First-principles data

Ni-substituted NbSi2(10-12) (Si-terminated, one Si → Ni, site depth 0.4 Å), Ni relaxes off the site by rev-vdW-DF2 -> height of Ni above the clean surface's top atoms -1.44 Å, displacement of Ni from the lattice site 1.06 Å, distance from Ni to the nearest Si 2.20 Å, distance from Ni to the nearest Nb 2.50 Å, Bader charge of Ni -0.94 e, largest displacement of a host atom 1.14 Å
bulk In2O3 (space group Ia-3), etch reaction 1/2 In2O3(s) + 3 CF3COOH(g) → In(CF3COO)3(g) + 1.5 H2O(g) by RPBE//r²SCAN+rVV10 (remark: only r2SCAN+rVV10 has a lab check's verdict) -> overall reaction energy per atom removed -0.27 eV